Simulation summary

PBEsol ΔSCF on r²SCAN geometries run on C (space group Fd-3m), B on C's site next to O on C's site, charge +1, atom: O with 3 C at 1.63 Å and 1 B at 1.69 Å, part of the defect (remark: such values missed their lab check; less sure, as charge may have moved towards the hole) finished: ΔEB(O 1s) relative to O_i (q = 0) = 3.70 eV
PBEsol + harmonic transition-state theory on rescaled r²SCAN geometries and vibrations run on cubic Al3 Sc1 (space group Pm-3m, no. 221), P diffusing interstitially (remark: not checked against measurements; most of the impurity would be trapped at vacancies, so a measured diffusivity would be lower) finished: log10 diffusivity (m²/s, T = 100 °C) = -28.7, log10 diffusivity (m²/s, T = 400 °C) = -18.8, log10 diffusivity (m²/s, T = 800 °C) = -14.3, diffusion activation energy Q (from the slope of the Arrhenius plot at 400 °C) = 1.63 eV, log10 D0 (D0 in m²/s, T = 400 °C) = -6.6
binary-encounter-Bethe (BEB) theory on Hartree-Fock orbitals with an ωB97M-V threshold run on gaseous Si(OMe), name: methoxosilicon (remark: not checked against measurements) finished: Maxwell-averaged electron ionisation rate coefficient ⟨σv⟩ at Te = 2 eV = 1.1e-15 m³/s, Maxwell-averaged electron ionisation rate coefficient ⟨σv⟩ at Te = 3 eV = 4.6e-15 m³/s, Maxwell-averaged electron ionisation rate coefficient ⟨σv⟩ at Te = 5 eV = 1.8e-14 m³/s, Maxwell-averaged electron ionisation rate coefficient ⟨σv⟩ at Te = 10 eV = 7e-14 m³/s
optB88-vdW//rev-vdW-DF2 run on Al(N(CH3)2)F* on Al/Co-terminated CoAl(110) (remark: the same calculation in rev-vdW-DF2 missed its lab check) finished: formation energy relative to Al(s), CH4(g), NH3(g), HF(g) and H2(g) = -1.99 eV
r²SCAN+rVV10 run on wurtzite GaN with Mg on 16.7% of the cation sites and Ge on 16.7% of the cation sites, stress-free, one quasi-random Ga32Mg8Ge8N48 cell, single domain (remark: not checked against measurements) finished: stress-form piezoelectric constant (e33) = 0.88 C/m2, stress-form piezoelectric constant (e31) = -0.44 C/m2, stress-form piezoelectric constant (e15) = -0.31 C/m2, e31,f = -0.68 C/m2
harmonic transition-state theory on optB88-vdW//rev-vdW-DF2 run on decomposition of SiCl2I2* into SiCl2I* and I* over Si/Ti-terminated TiSi2(131) in the C54 phase (lattice constants ordered a < b < c) (remark: the same calculation in rev-vdW-DF2 missed its lab check on barriers; an adsorbate has partly split; it probably has a faster way to split) finished: log10 of the forward rate constant in s⁻¹ at 200 °C = 12.2, log10 of the forward rate constant in s⁻¹ at 300 °C = 12.2, log10 of the forward rate constant in s⁻¹ at 400 °C = 12.2
harmonic transition-state theory on rev-vdW-DF2 run on loss of one H from BH2OC(CF3)(CHC(CF3)(O))* to form BHOC(CF3)(CHC(CF3)(O))* and H* on copper (111) (remark: this method missed its lab check on barriers) finished: log10 of the forward rate constant in s⁻¹ at 200 °C = 10.7, log10 of the forward rate constant in s⁻¹ at 300 °C = 11.2, log10 of the forward rate constant in s⁻¹ at 400 °C = 11.5, log10 of the reverse reaction rate per site in s⁻¹ at unit coverages and 300 °C = 10.9, log10 of the reaction probability per gas-surface collision at 300 °C = -4.8
HSE06 (partly with r²SCAN force constants) + T-matrix and Boltzmann transport run on wurtzite AlN (space group P63mc), Ta on Al's site, charge +2, no free-carrier scattering, averaged over directions (remark: the same calculation in r2SCAN missed its lab check on dopants that give free carriers; the defect's scattering is probably a little low) finished: number density of defects degrading the 300 K lattice thermal conductivity by 10% = 1.5e+18 per cm³, number density of defects degrading the 300 K lattice thermal conductivity by 50% = 3.1e+19 per cm³
r²SCAN + harmonic transition-state theory run on threefold-coordinated Si with back bonds to one Ge, one O and one Si near the interface of HfO2/SiO2 on Si-strained Si0.75Ge0.25(001), 0.6 Å into the Si0.75Ge0.25 from interface 1, the upper (001) face of Si0.75Ge0.25 against SiO2, total charge -1, reaction: Si-H → H in one of that atom's back bonds (remark: one path at one site in one model; a carrier stays in the bands, so the reacting atoms have another charge; only H's modes are counted, with one too many at the saddle; no tunnelling; the same calculation in HSE06 missed its lab check) finished: forward-rate isotope ratio, H over D, at T = 125 °C = 1.3, forward-rate isotope ratio, H over D, at T = 400 °C = 1.2
r²SCAN+rVV10 run on H-terminated Si(111) surface, one H atop each top Si atom, after I substitution of 7.8 H nm⁻², 1.15 nm² supercell finished: no. of broken back bonds (whole cell) = 0.0
DFT-r2SCAN run on wurtzite AlN with Lu on 33.3% of the cation sites, (0001) film at -3% biaxial strain, one quasi-random Al32Lu16N48 cell, uniform polarization reversal through the layered hexagonal structure (remark: not checked against measurements) finished: switching barrier Eb = 526.3 meV per formula unit, reaction energy of polarization switching, E_final − E_initial, without dopant rearrangement = 3.6 meV per formula unit, Ps along c (ΔP/2) = 125.9 μC/cm²
rev-vdW-DF2 run on MoO2(HCl)NCl on Mo/N-terminated β-Mo2N(001) (remark: some starts fell apart, so it may be short-lived) finished: length of the Mo–N bond in the adsorbed state = 2.07 angstrom, length of the longest Mo-O bond within the adsorbed species = 1.92 angstrom
DFT-r2SCAN run on amorphous In-Ga-Zn oxide (In:Ga:Zn = 2:1:3), O atom (bonded to 2 In and 2 Zn; 3.31 Å from the defect) at interstitial H (charge -1; as H on metal; nearest metals Ga at 1.7 Å, Zn at 2.0 Å, Zn at 2.4 Å, Zn at 2.8 Å and Zn at 3.2 Å) (remark: not checked against measurements; a learned potential made the glass; usually not the lowest form at this charge; without the cell's charged background, about 0.2 eV higher per unit of positive charge; with the core hole its sign may differ) finished: initial-state ΔBE(O 1s) vs. the O mean in the defect-free film = 0.31 eV, ΔEB(O 1s, initial state) with respect to the same site in the defect-free cell = -0.05 eV
r²SCAN+SOC run on tetragonal In8 Ir1 La2 (space group P4/mmm, no. 123), structure optimized with r2SCAN finished: average carrier speed at the Fermi level = 7.03 ×10⁵ m/s
B2GP-PLYP-D3(BJ)//ωB97X-D3(BJ) run on gaseous RhOI⁺, quartet, cation of: iodooxorhodium (remark: the doublet is spin-contaminated, so the true gap may differ much; a ground state's spin is unsure) finished: electronic energy of the S = 1/2 state relative to the S = 3/2 state = -0.01 eV
RPBE ΔSCF on r²SCAN+rVV10 geometries run on Ir(111) slab with a p(2×2) array of O adatoms in threefold fcc positions (¼ monolayer), surface Ir atom (bonded to 9 Ir, and to F of the adsorbate; 1.2 Å below the adsorbate-free surface's top heavy atom; one of 2 alike) beside reacted SF4 (split into F2OS (with O from the slab, on Ir) and 2 × F (on Ir)), at a coverage of 0.98/nm² (remark: its lab check passed, but had no case like this; other products may be lower) finished: BE(Ir 4f7/2) relative to the Fermi edge with single-line experimental calibration = 60.83 eV, Ir 4f7/2 core-level shift with respect to the substrate line = 0.02 eV